First-principles data

Formula  Symmetry  Case  Theory  Remark  Result
Hf₃Zr₃Al₂C₂  Cm  -  DFT (PBEsol)  -  enthalpy of formation -0.63 eV/atom
CaZrP₂O₈  C2/m  -  r2SCAN meta-GGA  -  enthalpy of formation -3.08 eV/atom
ZrRuCoAl  Imm2  -  PET-OMat-S (machine-learned potential)  -  bulk modulus 178 GPa
Si₃GeSn₂  P3m1  phosphorus on the tin site (P_Sn) (site 1 of 4), 1/12 substitution  r2SCAN meta-GGA  -  lattice parameter a 4.092 Å; c-axis lattice parameter 20.45 Å; mean distance between the dopant and its 4 nearest neighbours 2.515 Å; ΔV_atom/V_atom -1.450 %
SrPtO3  Cmcm  -  r2SCAN meta-GGA  -  average volume per atom 12.5 A^3/atom
Ca3La4  I4/mmm  (101) surface, 7.4 Å film  DFT (PBEsol)  doubtful  mean density of states in a window of roughly ±0.2 eV centred on EF 1.612 states/eV per atom
CaRh₃GaGe  P6̄m2  neutral gallium-on-germanium antisite (Ga_Ge), 36 atoms per supercell, pure elements as reference  DFT (PBEsol)  -  defect formation enthalpy ΔHf 0.30 eV
Tm₂Ni₂Al  Immm  -  r2SCAN meta-GGA  doubtful  enthalpy of formation -0.48 eV/atom
MgBiS₂Br  -  (100) thin film, ~13 Å thick, indexed on the ordered crystal's axes, outermost Bi replaced by La  DFT (PBEsol)  -  mean nearest-neighbour distance 2.561 Å; z_max − z_min of the atomic positions 10.84 Å; minimum distance d_min from a substitution site to any atom in the rest of the slab 2.592 Å
SrIrGe₃(100) surface  I4mm  11.1-Å-thick slab  SevenNet-0 (machine-learned potential)  -  E_surf 0.58 J/m^2
Cu₂NiZnTe₄  I4̄2m  bismuth on the tellurium site (Bi_Te), 1/16 substitution  DFT (PBEsol)  -  energy of substitution 0.96 eV
CrPd₉Au₂  P4/mmm  -  r2SCAN meta-GGA  not the ground state  lattice parameter a 3.930 Å; c-axis lattice parameter 11.85 Å